Gd2SSe2 [P-6m2] / PBE (remark: doubtful: the gap is so narrow that the bands may be inverted) / mean electron effective mass 6.45 electron masses
MgAs<sub>2</sub>O<sub>6</sub> [P4<sub>2</sub>/mnm] / SCAN / mean electron effective mass 0.29 electron masses